Computed values

crystal  space group  functional  theoretical minimum direct band gap [eV]  theoretical electronic band gap Eg with SOC included [eV]
barium tetrafluorostannate (BaSnF4)  P4/nmm  HSE06 hybrid DFT  4.51  4.39